[r2SCAN] intermetallic Ca4Pd3Ga [No. 25]: CIELAB lightness L* = 81, colour parameter a* = -3, CIELAB yellow-blue coordinate b* = 8, metric chroma C*ab = 9